Task: estimate the HSE06 ΔSCF on r²SCAN geometries result for a complex of Ga-site Ca and Ga-site Li (Ca(Ga)–Li(Ga)) in monoclinic gallia (charge -1, on the Ga site with 4 O at 1.84 to 1.87 Å and the Ga site with 6 O at 1.94 to 2.07 Å, atom: Li with 4 O at 1.79 to 1.92 Å, part of the defect) (remark: such values missed their lab check, which had only other elements).
Answer: Li 1s core-level binding energy shift relative to substitutional Li on the Ga site in charge state -2 0.42 eV